In2Se3 (P21, #4), temperature: 600, bands: hse06, carriers: electrons, doping: 19
functional: AMSET without the carriers' screening of phonons (r2SCAN's bands fitted to HSE06's, with spin-orbit coupling)
μe (AMSET, 600 K): 27 cm² V⁻¹ s⁻¹
electron mobility μe at 600 K along the second-highest-mobility axis (AMSET): 26 cm² V⁻¹ s⁻¹
ratio of POP to total scattering rate for electrons in the pristine crystal at T = 600 K: 96 %
electron POP scattering rate at 600 K (undoped crystal): 190.8 per ps
μn from AMSET at 600 K and 10¹⁹ electrons/cm³: 26 cm² V⁻¹ s⁻¹
electrical conductivity σ calculated with AMSET for 10¹⁹ cm⁻³ electron doping at 600 K: 41 S/cm

InHgAgSe3 (C2221, #20), temperature: 600, bands: hse06, carriers: electrons, doping: 19
functional: AMSET without the carriers' screening of phonons (r2SCAN's bands fitted to HSE06's, with spin-orbit coupling)
μe (AMSET, 600 K): 100 cm² V⁻¹ s⁻¹
electron mobility μe at 600 K along the second-highest-mobility axis (AMSET): 107 cm² V⁻¹ s⁻¹
ratio of POP to total scattering rate for electrons in the pristine crystal at T = 600 K: 98 %
electron POP scattering rate at 600 K (undoped crystal): 106.5 per ps
μn from AMSET at 600 K and 10¹⁹ electrons/cm³: 86 cm² V⁻¹ s⁻¹
electrical conductivity σ calculated with AMSET for 10¹⁹ cm⁻³ electron doping at 600 K: 137 S/cm

ordered CdTe0.25Se0.75 (Pmm2, #25)
functional: AMSET without the carriers' screening of phonons (r2SCAN's bands fitted to HSE06's, with spin-orbit coupling)
μe (AMSET, 600 K): 185 cm² V⁻¹ s⁻¹
maximum n-type power factor at 600 K (AMSET): 3.8 μW/(cm K²)
AMSET thermopower at n = 10¹⁹ cm⁻³ and T = 600 K: -134 uV/K
zT_max (n-type, 600 K, assumed κ_lat): 0.20
electron mobility μe at 600 K along the second-highest-mobility axis (AMSET): 185 cm² V⁻¹ s⁻¹
electron POP scattering rate at 600 K (undoped crystal): 73.5 per ps

Ga12ZnK4P10 (I-43m, #217), temperature: 600, bands: hse06, carriers: electrons, doping: 19
functional: AMSET without the carriers' screening of phonons (r2SCAN's bands fitted to HSE06's, with spin-orbit coupling)
μe (AMSET, 600 K): 82 cm² V⁻¹ s⁻¹
electron mobility μe at 600 K along the second-highest-mobility axis (AMSET): 82 cm² V⁻¹ s⁻¹
ratio of POP to total scattering rate for electrons in the pristine crystal at T = 600 K: 98 %
electron POP scattering rate at 600 K (undoped crystal): 56.6 per ps
μn from AMSET at 600 K and 10¹⁹ electrons/cm³: 65 cm² V⁻¹ s⁻¹
electrical conductivity σ calculated with AMSET for 10¹⁹ cm⁻³ electron doping at 600 K: 104 S/cm

HfPbSe3 (Pnma, #62), temperature: 600, bands: hse06, carriers: electrons, doping: 19
functional: AMSET without the carriers' screening of phonons (r2SCAN's bands fitted to HSE06's, with spin-orbit coupling)
μe (AMSET, 600 K): 7 cm² V⁻¹ s⁻¹
electron mobility μe at 600 K along the second-highest-mobility axis (AMSET): 8 cm² V⁻¹ s⁻¹
ratio of POP to total scattering rate for electrons in the pristine crystal at T = 600 K: 97 %
electron POP scattering rate at 600 K (undoped crystal): 310.7 per ps
μn from AMSET at 600 K and 10¹⁹ electrons/cm³: 7 cm² V⁻¹ s⁻¹
electrical conductivity σ calculated with AMSET for 10¹⁹ cm⁻³ electron doping at 600 K: 11 S/cm

LuAgMgTe3 (P63mc), temperature: 600, bands: hse06, carriers: electrons, doping: 19
functional: AMSET without the carriers' screening of phonons (r2SCAN's bands fitted to HSE06's, with spin-orbit coupling)
μe (AMSET, 600 K): 13 cm² V⁻¹ s⁻¹
electron mobility μe at 600 K along the second-highest-mobility axis (AMSET): 20 cm² V⁻¹ s⁻¹
ratio of POP to total scattering rate for electrons in the pristine crystal at T = 600 K: 97 %
electron POP scattering rate at 600 K (undoped crystal): 235.4 per ps
μn from AMSET at 600 K and 10¹⁹ electrons/cm³: 12 cm² V⁻¹ s⁻¹
electrical conductivity σ calculated with AMSET for 10¹⁹ cm⁻³ electron doping at 600 K: 20 S/cm

KSnSb (P63mc), temperature: 600, bands: hse06, carriers: electrons, doping: 19
functional: AMSET without the carriers' screening of phonons (r2SCAN's bands fitted to HSE06's, with spin-orbit coupling)
μe (AMSET, 600 K): 95 cm² V⁻¹ s⁻¹
electron mobility μe at 600 K along the second-highest-mobility axis (AMSET): 111 cm² V⁻¹ s⁻¹
ratio of POP to total scattering rate for electrons in the pristine crystal at T = 600 K: 88 %
electron POP scattering rate at 600 K (undoped crystal): 65.8 per ps
μn from AMSET at 600 K and 10¹⁹ electrons/cm³: 82 cm² V⁻¹ s⁻¹
electrical conductivity σ calculated with AMSET for 10¹⁹ cm⁻³ electron doping at 600 K: 131 S/cm

InCsSb2As2 (C2221, #20), temperature: 600, bands: hse06, carriers: electrons, doping: 19
functional: AMSET without the carriers' screening of phonons (r2SCAN's bands fitted to HSE06's, with spin-orbit coupling)
μe (AMSET, 600 K): 27 cm² V⁻¹ s⁻¹
electron mobility μe at 600 K along the second-highest-mobility axis (AMSET): 27 cm² V⁻¹ s⁻¹
ratio of POP to total scattering rate for electrons in the pristine crystal at T = 600 K: 92 %
electron POP scattering rate at 600 K (undoped crystal): 103.6 per ps
μn from AMSET at 600 K and 10¹⁹ electrons/cm³: 23 cm² V⁻¹ s⁻¹
electrical conductivity σ calculated with AMSET for 10¹⁹ cm⁻³ electron doping at 600 K: 37 S/cm

Pb4SrSe5 (P4/mmm, #123)
functional: AMSET without the carriers' screening of phonons (r2SCAN's bands fitted to HSE06's, with spin-orbit coupling)
μe (AMSET, 600 K): 134 cm² V⁻¹ s⁻¹
maximum n-type power factor at 600 K (AMSET): 5.4 μW/(cm K²)
AMSET thermopower at n = 10¹⁹ cm⁻³ and T = 600 K: -159 uV/K
zT_max (n-type, 600 K, assumed κ_lat): 0.20
electron mobility μe at 600 K along the second-highest-mobility axis (AMSET): 139 cm² V⁻¹ s⁻¹
electron POP scattering rate at 600 K (undoped crystal): 111.1 per ps

CaBa3Te2S3 (P63/m, #176), temperature: 600, bands: hse06, carriers: electrons, doping: 19
functional: AMSET without the carriers' screening of phonons (r2SCAN's bands fitted to HSE06's, with spin-orbit coupling)
μe (AMSET, 600 K): 30 cm² V⁻¹ s⁻¹
electron mobility μe at 600 K along the second-highest-mobility axis (AMSET): 0.0 cm² V⁻¹ s⁻¹
ratio of POP to total scattering rate for electrons in the pristine crystal at T = 600 K: 89 %
electron POP scattering rate at 600 K (undoped crystal): 245.1 per ps
μn from AMSET at 600 K and 10¹⁹ electrons/cm³: 27 cm² V⁻¹ s⁻¹
electrical conductivity σ calculated with AMSET for 10¹⁹ cm⁻³ electron doping at 600 K: 43 S/cm

PtSr4As2 (I-42d, #122), temperature: 600, bands: hse06, carriers: electrons, doping: 19
functional: AMSET without the carriers' screening of phonons (r2SCAN's bands fitted to HSE06's, with spin-orbit coupling)
μe (AMSET, 600 K): 6 cm² V⁻¹ s⁻¹
electron mobility μe at 600 K along the second-highest-mobility axis (AMSET): 2 cm² V⁻¹ s⁻¹
ratio of POP to total scattering rate for electrons in the pristine crystal at T = 600 K: 95 %
electron POP scattering rate at 600 K (undoped crystal): 281.1 per ps
μn from AMSET at 600 K and 10¹⁹ electrons/cm³: 6 cm² V⁻¹ s⁻¹
electrical conductivity σ calculated with AMSET for 10¹⁹ cm⁻³ electron doping at 600 K: 10 S/cm

Cd2BiSbI4 (P2/m, #10), temperature: 600, bands: hse06, carriers: electrons, doping: 19
functional: AMSET without the carriers' screening of phonons (r2SCAN's bands fitted to HSE06's, with spin-orbit coupling)
μe (AMSET, 600 K): 17 cm² V⁻¹ s⁻¹
electron mobility μe at 600 K along the second-highest-mobility axis (AMSET): 20 cm² V⁻¹ s⁻¹
ratio of POP to total scattering rate for electrons in the pristine crystal at T = 600 K: 93 %
electron POP scattering rate at 600 K (undoped crystal): 181.0 per ps
μn from AMSET at 600 K and 10¹⁹ electrons/cm³: 15 cm² V⁻¹ s⁻¹
electrical conductivity σ calculated with AMSET for 10¹⁹ cm⁻³ electron doping at 600 K: 23 S/cm

Sn3TeSe2 (Pnma, #62), temperature: 600, bands: hse06, carriers: electrons, doping: 19
functional: AMSET without the carriers' screening of phonons (r2SCAN's bands fitted to HSE06's, with spin-orbit coupling)
μe (AMSET, 600 K): 108 cm² V⁻¹ s⁻¹
electron mobility μe at 600 K along the second-highest-mobility axis (AMSET): 106 cm² V⁻¹ s⁻¹
ratio of POP to total scattering rate for electrons in the pristine crystal at T = 600 K: 95 %
electron POP scattering rate at 600 K (undoped crystal): 68.3 per ps
μn from AMSET at 600 K and 10¹⁹ electrons/cm³: 88 cm² V⁻¹ s⁻¹
electrical conductivity σ calculated with AMSET for 10¹⁹ cm⁻³ electron doping at 600 K: 141 S/cm

In4Se3 (Pnnm, #58), temperature: 600, bands: hse06, carriers: electrons, doping: 19
functional: AMSET without the carriers' screening of phonons (r2SCAN's bands fitted to HSE06's, with spin-orbit coupling)
μe (AMSET, 600 K): 112 cm² V⁻¹ s⁻¹
electron mobility μe at 600 K along the second-highest-mobility axis (AMSET): 106 cm² V⁻¹ s⁻¹
ratio of POP to total scattering rate for electrons in the pristine crystal at T = 600 K: 98 %
electron POP scattering rate at 600 K (undoped crystal): 89.4 per ps
μn from AMSET at 600 K and 10¹⁹ electrons/cm³: 104 cm² V⁻¹ s⁻¹
electrical conductivity σ calculated with AMSET for 10¹⁹ cm⁻³ electron doping at 600 K: 166 S/cm

Ni2Ag3NaO6 (R-3c, #167), temperature: 600, bands: hse06, carriers: electrons, doping: 19
functional: AMSET without the carriers' screening of phonons (r2SCAN's bands fitted to HSE06's, with spin-orbit coupling)
μe (AMSET, 600 K): 31 cm² V⁻¹ s⁻¹
electron mobility μe at 600 K along the second-highest-mobility axis (AMSET): 44 cm² V⁻¹ s⁻¹
ratio of POP to total scattering rate for electrons in the pristine crystal at T = 600 K: 82 %
electron POP scattering rate at 600 K (undoped crystal): 39.0 per ps
μn from AMSET at 600 K and 10¹⁹ electrons/cm³: 23 cm² V⁻¹ s⁻¹
electrical conductivity σ calculated with AMSET for 10¹⁹ cm⁻³ electron doping at 600 K: 37 S/cm

ScYTe2Se2 (C2/c, #15), temperature: 600, bands: hse06, carriers: electrons, doping: 19
functional: AMSET without the carriers' screening of phonons (r2SCAN's bands fitted to HSE06's, with spin-orbit coupling)
μe (AMSET, 600 K): 27 cm² V⁻¹ s⁻¹
electron mobility μe at 600 K along the second-highest-mobility axis (AMSET): 3 cm² V⁻¹ s⁻¹
ratio of POP to total scattering rate for electrons in the pristine crystal at T = 600 K: 69 %
electron POP scattering rate at 600 K (undoped crystal): 166.8 per ps
μn from AMSET at 600 K and 10¹⁹ electrons/cm³: 25 cm² V⁻¹ s⁻¹
electrical conductivity σ calculated with AMSET for 10¹⁹ cm⁻³ electron doping at 600 K: 40 S/cm